## H_i in a-Ga-Zn-O (Ga:Zn = 1:5), 150-atom sample no. 2
HSE06 + transition-state theory with r²SCAN prefactors results
remark: a learned potential made the glass; the activation energy is too high, to judge by measurements
log₁₀ D_eff (cm² s⁻¹) at 100 °C, accounting for trapping in charge state -1, with the Fermi level at the conduction-band minimum: -22.2
log₁₀ D_eff (cm² s⁻¹) at 200 °C, accounting for trapping in charge state -1, with the Fermi level at the conduction-band minimum: -17.7
log₁₀ D_eff (cm² s⁻¹) at 300 °C, accounting for trapping in charge state -1, with the Fermi level at the conduction-band minimum: -14.7
log₁₀ D_eff (cm² s⁻¹) at 400 °C, accounting for trapping in charge state -1, with the Fermi level at the conduction-band minimum: -12.6

## interstitial H in amorphous In-Zn oxide (In:Zn = 2:1), 168-atom sample no. 8
HSE06 + transition-state theory with r²SCAN prefactors results
remark: a learned potential made the glass; the activation energy is too high, to judge by measurements; corrected for the glass's own relaxation
common logarithm of the defect's diffusion coefficient in cm² s⁻¹, charge state +1, 100 °C: -16.9
common logarithm of the defect's diffusion coefficient in cm² s⁻¹, charge state +1, 200 °C: -13.5
common logarithm of the defect's diffusion coefficient in cm² s⁻¹, charge state +1, 300 °C: -11.4
common logarithm of the defect's diffusion coefficient in cm² s⁻¹, charge state +1, 400 °C: -9.8

## interstitial H in amorphous In2O3 (in cells of 150 atoms), mean over samples
r²SCAN + transition-state theory results
remark: a learned potential made the glass; the activation energy is too high, to judge by measurements on In-Ga-Zn oxides
common logarithm of the defect's diffusion coefficient in cm² s⁻¹, charge state +1, 100 °C: -18.5
common logarithm of the defect's diffusion coefficient in cm² s⁻¹, charge state +1, 200 °C: -14.9
common logarithm of the defect's diffusion coefficient in cm² s⁻¹, charge state +1, 300 °C: -12.6
common logarithm of the defect's diffusion coefficient in cm² s⁻¹, charge state +1, 400 °C: -11.0

## H_i in a-Ga-Zn-O (Ga:Zn = 2:1), mean over samples
DD-PBE0 + transition-state theory with r²SCAN prefactors results
remark: a learned potential made the glass; the activation energy is too high, to judge by measurements
log₁₀ D_eff (cm² s⁻¹) at 100 °C, accounting for trapping in charge state -1, with the Fermi level at the conduction-band minimum: -30.3

## an O vacancy in amorphous In-Zn oxide (In:Zn = 5:1), 174-atom sample no. 7
DD-PBE0 + transition-state theory with r²SCAN prefactors results
remark: a learned potential made the glass; not checked against measurements; corrected for the glass's own relaxation
common logarithm of the defect's diffusion coefficient in cm² s⁻¹, charge state +2, 100 °C: -13.3
common logarithm of the defect's diffusion coefficient in cm² s⁻¹, charge state +2, 200 °C: -10.7
common logarithm of the defect's diffusion coefficient in cm² s⁻¹, charge state +2, 300 °C: -9.1
common logarithm of the defect's diffusion coefficient in cm² s⁻¹, charge state +2, 400 °C: -7.9

## hydrogen interstitial defect in amorphous In-Ga-Zn oxide of metal composition In:Ga:Zn = 1:3:2, 168-atom sample no. 3
DD-PBE0 + transition-state theory with r²SCAN prefactors results
remark: a learned potential made the glass; the activation energy is too high, to judge by measurements
common logarithm of the defect's diffusion coefficient in cm² s⁻¹, charge state +1, 100 °C: -22.9
common logarithm of the defect's diffusion coefficient in cm² s⁻¹, charge state +1, 200 °C: -18.7
common logarithm of the defect's diffusion coefficient in cm² s⁻¹, charge state +1, 300 °C: -15.8
common logarithm of the defect's diffusion coefficient in cm² s⁻¹, charge state +1, 400 °C: -13.8

## H_i in a-Ga-Zn-O (Ga:Zn = 1:2), 156-atom sample no. 1
HSE06 (relaxed in HSE06) + transition-state theory with r²SCAN prefactors results
remark: a learned potential made the glass; the activation energy is too high, to judge by measurements
common logarithm of the defect's diffusion coefficient in cm² s⁻¹, charge state +1, 100 °C: -17.3
common logarithm of the defect's diffusion coefficient in cm² s⁻¹, charge state +1, 200 °C: -13.9
common logarithm of the defect's diffusion coefficient in cm² s⁻¹, charge state +1, 300 °C: -11.8
common logarithm of the defect's diffusion coefficient in cm² s⁻¹, charge state +1, 400 °C: -10.3

## oxygen vacancy in amorphous In–Ga–Zn–O (In:Ga:Zn = 10:1:1), 177-atom sample no. 1
DD-PBE0 + transition-state theory with r²SCAN prefactors results
remark: a learned potential made the glass; not checked against measurements; a lower path may be missing
common logarithm of the defect's diffusion coefficient in cm² s⁻¹, charge state +2, 100 °C: -24.2
common logarithm of the defect's diffusion coefficient in cm² s⁻¹, charge state +2, 200 °C: -19.1
common logarithm of the defect's diffusion coefficient in cm² s⁻¹, charge state +2, 300 °C: -15.8
common logarithm of the defect's diffusion coefficient in cm² s⁻¹, charge state +2, 400 °C: -13.5

## interstitial H in amorphous In-Sn-Zn oxide (In:Sn:Zn = 1:1:1), 150-atom sample no. 5
HSE06 + transition-state theory with r²SCAN prefactors results
remark: a learned potential made the glass; the activation energy is too high, to judge by measurements on In-Ga-Zn oxides
common logarithm of the defect's diffusion coefficient in cm² s⁻¹, charge state +1, 100 °C: -19.2
common logarithm of the defect's diffusion coefficient in cm² s⁻¹, charge state +1, 200 °C: -15.2
common logarithm of the defect's diffusion coefficient in cm² s⁻¹, charge state +1, 300 °C: -12.7
common logarithm of the defect's diffusion coefficient in cm² s⁻¹, charge state +1, 400 °C: -10.9

## H_i in a-In-Si-O (In:Si = 14:1), mean over samples
HSE06 (relaxed in HSE06) + transition-state theory with r²SCAN prefactors results
remark: a learned potential made the glass; the activation energy is too high, to judge by measurements on In-Ga-Zn oxides
log₁₀ D_eff (cm² s⁻¹) at 100 °C, accounting for trapping in charge state -1, with the Fermi level at the conduction-band minimum: -17.8
log₁₀ D_eff (cm² s⁻¹) at 200 °C, accounting for trapping in charge state -1, with the Fermi level at the conduction-band minimum: -14.4
log₁₀ D_eff (cm² s⁻¹) at 300 °C, accounting for trapping in charge state -1, with the Fermi level at the conduction-band minimum: -12.1
log₁₀ D_eff (cm² s⁻¹) at 400 °C, accounting for trapping in charge state -1, with the Fermi level at the conduction-band minimum: -10.5

## H at an interstitial site in amorphous InGaZnO₄ formed by cooling at 270 K/ps, 168-atom sample no. 5
HISS + transition-state theory with r²SCAN prefactors results
remark: a learned potential made the glass; the activation energy is too high, to judge by measurements
log₁₀ D_eff (cm² s⁻¹) at 100 °C, accounting for trapping in charge state -1, with the Fermi level at the conduction-band minimum: -24.6
log₁₀ D_eff (cm² s⁻¹) at 200 °C, accounting for trapping in charge state -1, with the Fermi level at the conduction-band minimum: -19.5
log₁₀ D_eff (cm² s⁻¹) at 300 °C, accounting for trapping in charge state -1, with the Fermi level at the conduction-band minimum: -16.1
log₁₀ D_eff (cm² s⁻¹) at 400 °C, accounting for trapping in charge state -1, with the Fermi level at the conduction-band minimum: -13.7

## hydrogen interstitial defect in amorphous In-Ga-Zn oxide of metal composition In:Ga:Zn = 2:3:1, 174-atom sample no. 6
HSE06 (relaxed in HSE06) + transition-state theory with r²SCAN prefactors results
remark: a learned potential made the glass; the activation energy is too high, to judge by measurements
log₁₀ D_eff (cm² s⁻¹) at 100 °C, accounting for trapping in charge state -1, with the Fermi level at the conduction-band minimum: -20.4
log₁₀ D_eff (cm² s⁻¹) at 200 °C, accounting for trapping in charge state -1, with the Fermi level at the conduction-band minimum: -16.4
log₁₀ D_eff (cm² s⁻¹) at 300 °C, accounting for trapping in charge state -1, with the Fermi level at the conduction-band minimum: -13.9
log₁₀ D_eff (cm² s⁻¹) at 400 °C, accounting for trapping in charge state -1, with the Fermi level at the conduction-band minimum: -12.1